Simulation summary

- perovskite SrHfO3 with 1 La for Sr and 1 Li for Sr in 8 formula units, lowest arrangement found, stress-free, space group Pm, pseudocubic axes a ≤ b ≤ c: PBEsol on r²SCAN+rVV10 geometries (remark: not checked against measurements) average a-axis dynamical effective charge of strontium 2.46 e, mean Born charge of strontium in the b direction 2.56 e, mean Born effective charge Z*cc of Sr 2.49 e, average a-axis dynamical effective charge of lanthanum 4.33 e, mean Born charge of lanthanum in the b direction 3.80 e, mean Born effective charge Z*cc of La 3.94 e
- SrZrO3 perovskite with 2 N on O sites and 1 oxygen vacancy per 8 f.u., lowest-energy configuration found, zero stress, space group P1, pseudocubic axes with a ≤ b ≤ c: PBEsol on r²SCAN+rVV10 geometries (remark: not checked against measurements) average a-axis dynamical effective charge of strontium 2.44 e, mean Born charge of strontium in the b direction 2.49 e, mean Born effective charge Z*cc of Sr 2.53 e, average a-axis dynamical effective charge of zirconium 5.67 e, mean Born charge of zirconium in the b direction 5.33 e, mean Born effective charge Z*cc of Zr 5.84 e